First-principles data

Task: estimate the DFT (r2SCAN) result for Zr6MnCu (I4/mmm).
Answer: interband ε2 (0.5 eV) 96, interband ε2 (0.75 eV) 75, interband ε2 (1 eV) 49, interband ε2 (1.25 eV) 39, interband ε2 (1.5 eV) 31 and interband ε2 (2 eV) 19

Task: estimate the DFT (r2SCAN) result for Ta4Rh3 (P6/mmm).
Answer: interband ε2 (3 eV) 23 and interband ε2 (5 eV) 11

Task: estimate the DFT (r2SCAN) result for Hf5Ga (Cmmm).
Answer: interband ε2 (0.5 eV) 70, interband ε2 (0.75 eV) 54, interband ε2 (1 eV) 47, interband ε2 (1.25 eV) 41, interband ε2 (1.5 eV) 31 and interband ε2 (2 eV) 20

Q: What does r2SCAN+rVV10 give for RbCuScSe3 (P21/m)?
A: The interband ε2 (3 eV) is 3.3 and the interband ε2 (5 eV) is 5.4.

Task: estimate the DFT (r2SCAN) result for B2 YIn (Pm-3m).
Answer: interband ε2 (3 eV) 11 and interband ε2 (5 eV) 5.6

Q: What does DFT (r2SCAN) give for Y2Ag3SnSe6 (C2/m)?
A: The interband ε2 (0.5 eV) is 0.55, the interband ε2 (0.75 eV) is 2.1, the interband ε2 (1 eV) is 6.1, the interband ε2 (1.25 eV) is 5.6, the interband ε2 (1.5 eV) is 5.3 and the interband ε2 (2 eV) is 3.2.

Task: estimate the DFT (r2SCAN) result for LaNiZnSn2 (P4/nmm).
Answer: interband ε2 (0.5 eV) 58, interband ε2 (0.75 eV) 29, interband ε2 (1 eV) 20, interband ε2 (1.25 eV) 22, interband ε2 (1.5 eV) 22 and interband ε2 (2 eV) 19

Q: What does DFT (r2SCAN) give for VW7 (P4/mmm)?
A: The interband ε2 (3 eV) is 20 and the interband ε2 (5 eV) is 24.

Task: estimate the DFT (r2SCAN) result for Ce2TaMoN6 (P21/c).
Answer: interband ε2 (0.5 eV) 21, interband ε2 (0.75 eV) 14, interband ε2 (1 eV) 11, interband ε2 (1.25 eV) 9.3, interband ε2 (1.5 eV) 12 and interband ε2 (2 eV) 16

Task: estimate the DFT (r2SCAN) result for Zr3PN (Cmcm).
Answer: interband ε2 (3 eV) 10 and interband ε2 (5 eV) 8.3

Task: estimate the DFT (r2SCAN) result for BaAu2Si (I-42d).
Answer: interband ε2 (3 eV) 6.7 and interband ε2 (5 eV) 5.3

Q: What does DFT (r2SCAN) give for Y3RuAg (C2/m)?
A: The interband ε2 (3 eV) is 14 and the interband ε2 (5 eV) is 6.1.

Q: What does DFT (r2SCAN) give for BaRhPdIn2 (P4/nmm)?
A: The interband ε2 (3 eV) is 7.2 and the interband ε2 (5 eV) is 3.8.

Q: What does DFT (r2SCAN) give for CrFeAs (F-43m)?
A: The interband ε2 (3 eV) is 17 and the interband ε2 (5 eV) is 13.

Q: What does DFT (r2SCAN) give for Ti6PtC4 (Cmcm)?
A: The interband ε2 (0.5 eV) is 59, the interband ε2 (0.75 eV) is 52, the interband ε2 (1 eV) is 40, the interband ε2 (1.25 eV) is 32, the interband ε2 (1.5 eV) is 18 and the interband ε2 (2 eV) is 16.

Task: estimate the DFT (r2SCAN) result for Ba2AlSn3 (Cm).
Answer: interband ε2 (0.5 eV) 13, interband ε2 (0.75 eV) 11, interband ε2 (1 eV) 9.1, interband ε2 (1.25 eV) 8.2, interband ε2 (1.5 eV) 11 and interband ε2 (2 eV) 16

Q: What does DFT (r2SCAN) give for Cr2AlB6 (P6/mmm)?
A: The interband ε2 (0.5 eV) is 37, the interband ε2 (0.75 eV) is 30, the interband ε2 (1 eV) is 35, the interband ε2 (1.25 eV) is 36, the interband ε2 (1.5 eV) is 22 and the interband ε2 (2 eV) is 19.

Task: estimate the DFT (r2SCAN) result for CaNiAs (P63/mmc).
Answer: interband ε2 (0.5 eV) 5.3, interband ε2 (0.75 eV) 29, interband ε2 (1 eV) 7.7, interband ε2 (1.25 eV) 11, interband ε2 (1.5 eV) 15 and interband ε2 (2 eV) 4.6

Q: What does DFT (r2SCAN) give for Zr2Ni3Ga (P63/mmc)?
A: The interband ε2 (0.5 eV) is 83, the interband ε2 (0.75 eV) is 66, the interband ε2 (1 eV) is 57, the interband ε2 (1.25 eV) is 40, the interband ε2 (1.5 eV) is 34 and the interband ε2 (2 eV) is 26.

Q: What does DFT (r2SCAN) give for Tm2CdGe2 (P4/mbm)?
A: The interband ε2 (0.5 eV) is 25, the interband ε2 (0.75 eV) is 20, the interband ε2 (1 eV) is 19, the interband ε2 (1.25 eV) is 20, the interband ε2 (1.5 eV) is 21 and the interband ε2 (2 eV) is 18.

Task: estimate the DFT (r2SCAN) result for NiGe (P6/mmm).
Answer: interband ε2 (0.5 eV) 90, interband ε2 (0.75 eV) 42, interband ε2 (1 eV) 27, interband ε2 (1.25 eV) 22, interband ε2 (1.5 eV) 22 and interband ε2 (2 eV) 15

Task: estimate the DFT (r2SCAN) result for MgPt6Ga8 (R-3).
Answer: interband ε2 (0.5 eV) 51, interband ε2 (0.75 eV) 25, interband ε2 (1 eV) 18, interband ε2 (1.25 eV) 13, interband ε2 (1.5 eV) 11 and interband ε2 (2 eV) 15

Q: What does r2SCAN+rVV10 give for Rh2AsTe (P4mm)?
A: The interband ε2 (3 eV) is 15 and the interband ε2 (5 eV) is 5.4.

Task: estimate the DFT (r2SCAN) result for BaSrGa2 (P4/mmm).
Answer: interband ε2 (0.5 eV) 29, interband ε2 (0.75 eV) 25, interband ε2 (1 eV) 24, interband ε2 (1.25 eV) 20, interband ε2 (1.5 eV) 19 and interband ε2 (2 eV) 14

Q: What does DFT (r2SCAN) give for V3W2Mo3 (Immm)?
A: The interband ε2 (3 eV) is 21 and the interband ε2 (5 eV) is 17.

Q: What does DFT (r2SCAN) give for CaCu12 (I4/mmm)?
A: The interband ε2 (0.5 eV) is 113, the interband ε2 (0.75 eV) is 59, the interband ε2 (1 eV) is 37, the interband ε2 (1.25 eV) is 17, the interband ε2 (1.5 eV) is 10 and the interband ε2 (2 eV) is 9.9.

Q: What does DFT (r2SCAN) give for BaAu2Zn3 (P6/mmm)?
A: The interband ε2 (0.5 eV) is 135, the interband ε2 (0.75 eV) is 67, the interband ε2 (1 eV) is 41, the interband ε2 (1.25 eV) is 24, the interband ε2 (1.5 eV) is 21 and the interband ε2 (2 eV) is 12.

Task: estimate the r2SCAN+rVV10 result for La6BiP2Te3 (C2/m).
Answer: interband ε2 (0.5 eV) 47, interband ε2 (0.75 eV) 16, interband ε2 (1 eV) 6.8, interband ε2 (1.25 eV) 3.2, interband ε2 (1.5 eV) 1.8 and interband ε2 (2 eV) 3.7

Q: What does DFT (r2SCAN) give for HfZrCSb (P-3m1)?
A: The interband ε2 (3 eV) is 12 and the interband ε2 (5 eV) is 12.

Task: estimate the DFT (r2SCAN) result for TaPd9Sn2 (P4/mmm).
Answer: interband ε2 (3 eV) 16 and interband ε2 (5 eV) 6.7

Q: What does DFT (r2SCAN) give for MoPd4Pt4 (I4/mmm)?
A: The interband ε2 (3 eV) is 15 and the interband ε2 (5 eV) is 5.3.

Q: What does DFT (r2SCAN) give for Ru2Rh (Cmcm)?
A: The interband ε2 (3 eV) is 32 and the interband ε2 (5 eV) is 7.5.